Simulation summary

| Crystal | Symmetry | Functional | Formation energy [eV per atom] |
|---|---|---|---|
| USi<sub>3</sub>O<sub>9</sub> | No. 188 | r²SCAN+rVV10 | -3.01 |
| perovskite MgKH<sub>3</sub> | - | hybrid DFT (HSE06) | -0.30 |